DFT results

Compound; Space group; Case; Method; Remark; Result; lab value
monoclinic Ba2S3; P21/c; temperature: 300, grain: 20; r2SCAN meta-GGA; -; "lattice thermal conductivity in its best direction at 300 K by the Boltzmann equation in r2SCAN 0.83 W/(m K); mean lattice thermal conductivity with one isotope of each element at 300 K by the Boltzmann equation in r2SCAN 0.80 W/(m K); share of the heat-carrying phonons' scattering that is by four-phonon collisions at 300 K by the Boltzmann equation in r2SCAN 16.1 %; free path beyond which half of the heat is carried at 300 K by the Boltzmann equation in r2SCAN 10.5 nm; lattice thermal conductivity along a at 300 K by the Boltzmann equation in r2SCAN 0.79 W/(m K); lattice thermal conductivity along b at 300 K by the Boltzmann equation in r2SCAN 0.83 W/(m K)"; -
defect chalcopyrite Al2CdS4; I-4; -; r2SCAN+rVV10; -; "shear modulus 23 GPa; Young's modulus 60 GPa"; -
Li4AlCr3O8; P2/m; -; r2SCAN+U; without scattering by spins; "lattice thermal conductivity along a at 300 K by the Boltzmann equation in r2SCAN+U 14.62 W/(m K); lattice thermal conductivity along b at 300 K by the Boltzmann equation in r2SCAN+U 13.83 W/(m K); lattice thermal conductivity along c at 300 K by the Boltzmann equation in r2SCAN+U 7.64 W/(m K); lattice thermal conductivity in its best direction at 300 K by the Boltzmann equation in r2SCAN+U 14.63 W/(m K); mean lattice thermal conductivity with one isotope of each element at 300 K by the Boltzmann equation in r2SCAN+U 11.81 W/(m K)"; -
monoclinic Al2GaN3; Cm; -; Boltzmann equation in r2SCAN; -; "share of the lattice thermal conductivity that is tunnelling between modes at 300 K by the Boltzmann equation in r2SCAN 0.10 %; ratio of the best direction's lattice thermal conductivity to the worst's at 300 K by the Boltzmann equation in r2SCAN 1.48; lattice thermal conductivity in its worst direction at 300 K by the Boltzmann equation in r2SCAN 105.81 W/(m K); mean width of the phonons, as a share of their frequency, at 300 K by the Boltzmann equation in r2SCAN 0.26 %; mean lattice thermal conductivity in r2SCAN at 300 K 129.26 W/(m K)"; -
orthorhombic Zr4CN; Imma; -; DFT (PBEsol); -; "shear modulus 51 GPa; Young's modulus 137 GPa"; -
orthorhombic AuKS; Cmcm; -; rev-vdW-DF2; -; net magnetic moment 0.00 μB per atom; -
tetragonal In4GeSb2Te; I-42m; -; r2SCAN with the gap of HSE06, with independent particles; -; "film's extinction coefficient k at 193 nm 2.18; film's refractive index n at 193 nm 0.93"; -
Ba8Bi4O3; C2; (021) surface; r2SCAN+rVV10; -; surface energy 0.55 J/m²; -
Ba2ZnP2; Ibam; -; r2SCAN+rVV10; -; lattice thermal conductivity in its best direction at 300 K by the Boltzmann equation in r2SCAN 2.62 W/(m K); -
rhombohedral Ga2Ac2Te(01-15) surface; R-3m; -; r2SCAN+D4; -; work function 3.14 eV; -
rhombohedral Mo3Nb4Ti(11-23) surface; R-3m; -; DFT (PBEsol); -; surface energy 2.87 J/m²; -
tetragonal ZnCuAgSiTe4; I-4; -; r2SCAN meta-GGA; -; "density 5.71 g/cm³; energy above competing phases 25 meV/atom; cohesive energy 2.96 eV/atom"; -
trigonal BaSb2O6; P-31m; -; Boltzmann equation in r2SCAN; -; "share of the lattice thermal conductivity that is tunnelling between modes at 300 K by the Boltzmann equation in r2SCAN 2.28 %; ratio of the best direction's lattice thermal conductivity to the worst's at 300 K by the Boltzmann equation in r2SCAN 2.70; lattice thermal conductivity in its worst direction at 300 K by the Boltzmann equation in r2SCAN 3.93 W/(m K); mean width of the phonons, as a share of their frequency, at 300 K by the Boltzmann equation in r2SCAN 0.92 %; mean lattice thermal conductivity in r2SCAN at 300 K 8.38 W/(m K)"; -
hexagonal ZnCu6Ge; P-6m2; -; r2SCAN meta-GGA; -; net magnetic moment 0.00 μB per atom; -
monoclinic MnNiBi2O6; C2/c; -; derived from displacements and Berry phases for the dielectric response (r2SCAN+U); -; mean frequency of the polar vibrations 94 cm⁻¹; -
orthorhombic SnCa2O4; Pbam; temperature: 300, grain: 20, mass of: Sn, mass: 195.1; Boltzmann equation in r2SCAN, with Sn's mass set to 195.1; -; mean lattice thermal conductivity in grains of 20 nm at 300 K by the Boltzmann equation in r2SCAN, with one element's mass changed 4.47 W/(m K); -
tetragonal SnIn2AgBa(103) surface; I4mm; -; r2SCAN meta-GGA; -; surface energy 0.65 J/m²; -
tetragonal Ga5CoSc(112) surface; P4/mmm; NM calculation; r2SCAN meta-GGA; -; surface energy 1.24 J/m²; -
monoclinic IrSnCa2O6; P21/c; -; r2SCAN meta-GGA; -; "largest atomic moment 0.45 μB; magnetisation 0.00 T; lead of parallel spins over the best other order -8 meV per magnetic atom"; -
sarcopside-type Ni3P2O8(101) surface; -; -; r2SCAN+U; -; surface energy 0.78 J/m²; -
monoclinic Zr5HfN5; C2/m; -; linear response in r2SCAN; -; electron-phonon coupling λ 0.61; -
cubic Sr2Si; Fm-3m; -; r2SCAN meta-GGA; -; net magnetic moment 0.00 μB per atom; -
orthorhombic Fe13Tc3; Amm2; -; r2SCAN meta-GGA; -; volume 12.2 Å³ per atom; -
ThB2O5; C2/c; -; r2SCAN meta-GGA; -; "density 5.45 g/cm³; energy above competing phases 8 meV/atom; cohesive energy 7.24 eV/atom"; ThB2O5 (monoclinic, C2/m): density 5.53 g/cm³